Simulation summary

Ni8IrAl8Si2 (space group R3m)
functional: r²SCAN
density: 6.67 g/cm³
energy above competing phases: 35 meV/atom
states at Fermi level: 0.28 per eV per atom

Na2AgSbS4 (space group No. 82)
functional: r2SCAN+rVV10
density: 3.48 g/cm³
cohesive energy: 3.22 eV/atom

Cu3Au2 (space group No. 139)
functional: optB86b-vdW
density: 13.79 g/cm³
energy above competing phases: 21 meV/atom
states at Fermi level: 0.30 per eV per atom

MoGa2 (space group No. 70)
functional: r2SCAN+rVV10
density: 8.69 g/cm³
energy above competing phases: 83 meV/atom
cohesive energy: 4.14 eV/atom
states at Fermi level: 0.41 per eV per atom